r²SCAN+rVV10 with HSE06 band edges predicts that dysprosium replacing terbium in BaS₄Tb₂ (Pnma) (4c site (0.08, 0.25, 0.9), most favorable growth conditions for this defect) has an E_form at the VBM (q = +2) of 0.64 eV and an E_form at the VBM (q = 0) of 0.01 eV.
r²SCAN+rVV10 predicts that the (100) surface of K2PdCl4 (P4/mmm) (ending in half a plane of K over 2 Cl, from the bulk band edges) has an ionization energy of 4.73 eV.
r²SCAN+U gives the (010) Ca₂CoIrO₆ surface (P2₁/c) (top layer O, then O, pattern: 1 of 2 that end so, from the bulk band edges) an ionization energy of 6.20 eV.
r²SCAN gives the (001) CCo₂Ga₂La₂ surface (C2/m) (top layer La, then Ga) a surface energy γ of 0.85 J/m^2.
r²SCAN gives the (0001) OZr₆ surface (P3̄1m) (top layer a half layer of O, then 3 Zr) a workfunction of 4.02 eV.
r²SCAN predicts that the (0001) GaMg₂ surface (P6̄2c) (top layer Mg₃Ga, then Ga) has a workfunction of 3.45 eV.
r²SCAN gives the (010) Co₅Si surface (Pmmn) (top layer a half layer of CoSi, then 2 Co) a μ_loc (topmost Co atoms) of 1.89 μB.
DD-RSH-CAM predicts that chlorine replacing fluorine in RhF₃ (rhodium(III) fluoride) (R3̄c) has a transition level ε(0/+1) measured from the VBM of 0.79 eV and a donor ionization energy (0/+1) of 4.23 eV.
r²SCAN+rVV10 gives a random alloy of GaSb0.378P0.622 (F-43m) an average Ga–Sb nearest-neighbor distance of 2.59 Å and an average Ga–P nearest-neighbor distance of 2.39 Å.
HSE06 gives germanium replacing zirconium next to magnesium replacing zirconium in baddeleyite (zirconium oxide) a spin magnetic moment in the -2 charge state of 0 μB and a spin magnetic moment in the -4 charge state of 0 μB.
HSE06 predicts that neodymium replacing molybdenum in MoTe₂ (molybdenum(IV) telluride) (P6̄m2) (1a site at (0, 0, 0)) (remark: further charges may be stable; 4f levels left out) has an acceptor ionization energy (-1/0) of 0.41 eV and a transition level ε(-1/0) measured down from the CBM of 0.87 eV.
r²SCAN predicts that the (010) In₂Ir surface (Fddd) (top layer a half layer of Ir₂In₂, then In) has a workfunction of 4.30 eV.
r²SCAN+rVV10 predicts that the (001) Al₂MgSe₃Te surface (P1) (top layer a half layer of Al, then 2 Se, from the bulk band edges) has an EA of 3.45 eV.
r²SCAN predicts that the (210) face of cubic perovskite strontium ferrate(IV) (Pm3̄m) (top layer a half layer of SrO, then FeO₂) has a workfunction of 4.15 eV.
r²SCAN predicts that a random solid solution of BeS₁₋ₓSeₓ (x = 0.892) (F4̄3m) has an average Be–S nearest-neighbor distance of 2.14 Å and an average Be–Se nearest-neighbor distance of 2.23 Å.
DD-RSH-CAM predicts that aluminum replacing magnesium in ordered Mg₀.₅Zn₀.₅Se₀.₅S₀.₅ (P3m1) has a transition level ε(0/+1) measured from the VBM of 3.61 eV and a donor ionization energy (0/+1) of 0.04 eV.
HSE06 on a learned potential's paths predicts that calcium vacancy diffusion in Ca₃GeSe₄ (Pmm2) (ion charge: 2, path: the easiest) has an activation barrier for hopping of 1.26 eV.
r²SCAN with HSE06 band edges predicts that fluorine replacing oxygen in MgO₅Te₂ (Pbcn) (position 8d, fractional coordinates 0.19, 0.21, 0.18, growth limit with the lowest E_form for this defect) has a defect formation energy at mid-gap of 1.22 eV.
r²SCAN gives Ca₃O₁₂Ti₄Y (Pm) a formation energy per atom of -3.49 eV atom⁻¹.
r²SCAN gives a random alloy of Ir0.5Pt0.5Ge (Pnma) a formation energy per atom of -0.45 eV atom⁻¹.
HSE06 gives the (110) ordered CdSn₀.₅Ge₀.₅P₂ surface (I4̄) (top layer P, then CdSn, from the bulk band edges) an EA of 4.11 eV.
HSE06 gives Fe migration by the interstitial mechanism in SiC (P63mc) (4H, charge +2) (remark: At the highest saddle the closed shell isn't the lowest electronic state; If the spin changes on the way, to 4 unpaired electrons, the barrier in r2SCAN could be as low as 2.48 eV; If the spin changes on the way, to 4 unpaired electrons, the barrier in HSE06 could be as low as 2.27 eV; If the spin changes on the way, to 2 unpaired electrons, the barrier in r2SCAN in the smaller cell could be as low as 2.63 eV) a ΔE_m for migration in the (0 0 1) plane of 3.42 eV.
r²SCAN+U predicts that the (001) trirutile cobalt(II) antimonate surface (top layer a half layer of CoO₂, then SbO₂) has an average surface stress (f_xx + f_yy)/2 (positive in tension) of -0.7 N/m.
HSE06 predicts that the (100) ordered Sc₀.₅Al₀.₅N surface (Pmc2₁) (top layer ScN, then AlN, from the bulk band edges) has an ionization energy of 3.77 eV.